| compound | space group | case | theory | remark | result |
|---|---|---|---|---|---|
| BaZnSb₂ | P4/nmm, tetragonal | (001)-plane biaxial strain: +2.4% | GGA-PBEsol | doubtful | density of states within about 0.2 eV of the Fermi level 0.181 states/eV per atom |
| Pt₇Pd | Fm3̄m, cubic | (001)-plane biaxial strain: +0.75% | EAM (force field) | - | energy relative to the unstrained cell 1.205 meV/atom; mean in-plane stress, positive in tension 1.662 GPa |